Computed values

Calculations on hexagonal K6ZnS4 (P6_3mc) (+1.5% uniaxial strain along [11-20]) with DFT (LDA) (remark: doubtful) yield a hole mass (harmonic mean over directions) of 1.224 m_e.

Calculations on an ultrathin sheet of Hf2ZrSe6 (+3% biaxial strain in its plane) with GLLB-SC yield a hole mass (harmonic mean over directions) of 0.229 m_e.

With DFT-PBE, we obtain for Na2NiTiO4 (P2/m) (-0.75% biaxial strain in the (100) plane) (remark: doubtful) a hole mass (harmonic mean over directions) of 1.327 m_e.

With DFT (LDA), we obtain for an ultrathin sheet of antimony telluride (Sb2Te3) (+1% uniaxial strain in its plane, at right angles to a shortest lattice vector) (remark: doubtful) a hole mass (harmonic mean over directions) of 1.313 m_e.

With vdW-DF, we obtain for hexagonal boron nitride (-3% biaxial strain in the (0001) plane) (remark: doubtful) a hole mass (harmonic mean over directions) of 1.127 m_e.

With DFT-PBEsol, we obtain for monoclinic In3Li5O4 (Pm) a hole mass (harmonic mean over directions) of 0.677 m_e.

Calculations on tetragonal PbAl2TiO6 (P4/mmm) (at 10 GPa) with DFT-PBE yield a hole mass (harmonic mean over directions) of 0.387 m_e.

With DFT (LDA), we obtain for YSc2AlN4 (Cm) (+1.5% biaxial strain in the (100) plane) (remark: doubtful: the gap is so narrow that the bands may be inverted) a hole mass (harmonic mean over directions) of 0.446 m_e.

Calculations on monoclinic Pb5HgSTe5 (Cm) with GLLB-SC yield a hole mass (harmonic mean over directions) of 0.386 m_e.

With DFT-PBE, we obtain for rhombohedral LuGa2AlO6 (R3) a hole mass (harmonic mean over directions) of 2.657 m_e.

Calculations on CsGeI2Br (Pmmm) (-1% biaxial strain in the (001) plane) with DFT-PBE yield a hole mass (harmonic mean over directions) of 0.338 m_e, an energy relative to the unstrained cell of 0.985 meV/atom and a mean in-plane stress, positive in tension of -0.394 GPa.

Calculations on HfTi3O8 (Cmmm) (-3% biaxial strain in the (100) plane) with DFT-r2SCAN yield a hole mass (harmonic mean over directions) of 2.447 m_e, an energy relative to the unstrained cell of 40.59 meV/atom and a mean in-plane stress, positive in tension of -20.79 GPa.

With TASK, we obtain for antiperovskite Na3OCl a hole mass (harmonic mean over directions) of 3.208 m_e.

Calculations on tetragonal Sr2AgInO4 (P4/mmm) with PW91 yield a hole mass (harmonic mean over directions) of 0.631 m_e.

With rSCAN, we obtain for monoclinic TiSnSi2O8 (C2) (remark: doubtful: the cells may differ in a second way, such as a distortion that only some of them made, so their differences needn't come from the stated change) a hole mass (harmonic mean over directions) of 3.924 m_e.

Calculations on orthorhombic Al4P3As (Amm2) (+2% biaxial strain in the (001) plane) with DFT (LDA) yield a hole mass (harmonic mean over directions) of 0.281 m_e.

Calculations on orthorhombic GaAl2As3 (Imm2) (+3% biaxial strain in the (001) plane) with DFT-PBEsol yield a hole mass (harmonic mean over directions) of 0.152 m_e, an energy relative to the unstrained cell of 13.07 meV/atom and a mean in-plane stress, positive in tension of 2.959 GPa.

Calculations on La2GaAlS6 (C2/m) with SCAN yield a hole mass (harmonic mean over directions) of 0.539 m_e.

Calculations on rhombohedral NaLiNb2O6 (R3) with rev-vdW-DF2 yield a hole mass (harmonic mean over directions) of 2.661 m_e.

With DFT-r2SCAN, we obtain for tetragonal MgSnGe2O4 (I4mm) a hole mass (harmonic mean over directions) of 0.874 m_e.

With GFN1-xTB (tight binding), we obtain for GeSi2N4 (Cc) (+1% uniaxial strain along [010]) (remark: doubtful) a hole mass (harmonic mean over directions) of 2.789 m_e.

With DFT-PBEsol, we obtain for rhombohedral Mg2GeSiO6 (R3) a hole mass (harmonic mean over directions) of 2.198 m_e.

With PBE+D3, we obtain for SrCaNCl (R3m) (remark: doubtful) a hole mass (harmonic mean over directions) of 2.626 m_e.

With DFT-PBE, we obtain for orthorhombic hafnium germanate (HfGeO4) (Cmmm) (on the lattice of HfSiO4) a hole mass (harmonic mean over directions) of 1.637 m_e.

With DFT-r2SCAN, we obtain for monoclinic NaCuH2S2 (C2) a hole mass (harmonic mean over directions) of 1.940 m_e.

Calculations on orthorhombic Cd4SSe2Te (Pmm2) with PW91 yield a hole mass (harmonic mean over directions) of 0.160 m_e.

With DFT-PBEsol, we obtain for 2H-copper gallium oxide (P6_3/mmc) (+2% biaxial strain in the (0001) plane) (remark: doubtful) a hole mass (harmonic mean over directions) of 3.220 m_e.

Calculations on monoclinic Li2Nb4O11 (C2/m) (at 6 GPa) with PBE+D3(BJ) (remark: doubtful) yield a hole mass (harmonic mean over directions) of 1.955 m_e.

With mBJ, we obtain for CuPt-ordered InGaP2 (R3m) (+1.5% biaxial strain in the (0001) plane, other dimensions held) a hole mass (harmonic mean over directions) of 0.254 m_e.

Calculations on rhombohedral MgZnO2 (R-3m) (+1% biaxial strain in the (0001) plane) with mBJ yield a hole mass (harmonic mean over directions) of 1.524 m_e.

With DFT-PBEsol, we obtain for YSc2InN4 (Cm) (+1% uniaxial strain along [100]) a hole mass (harmonic mean over directions) of 0.413 m_e, an energy relative to the unstrained cell of 1.159 meV/atom and a uniaxial stress, positive in tension of 3.178 GPa.

With DFT-PBEsol, we obtain for rhombohedral Ce2SrPbO6 (R3) a hole mass (harmonic mean over directions) of 4.243 m_e.